Calculated properties

| crystal | space group | system | functional | single-atom (Einstein) wavenumber (stiffest axis, with all other atoms held) [cm-1] | single-atom (Einstein) wavenumber (middle axis, with all other atoms held) [cm-1] | single-atom (Einstein) wavenumber (softest axis, with all other atoms held) [cm-1] |
|---|---|---|---|---|---|---|
| 4H-carborundum | - | H–N complex ($\mathrm{H_{i}}$–$\mathrm{N_{C}}$), 4H polytype, charge 0, Cs symmetry, atom: the defect's N, with 4 Si and 1 H as neighbours | r2SCAN | 656 | 651 | 555 |
| alpha-quartz SiO2 | P3221 | Hf on Si's site next to interstitial O, charge -2, C1 symmetry, atom: the defect's O, with 1 Si and 1 Hf as neighbours | r2SCAN | 789 | 457 | 272 |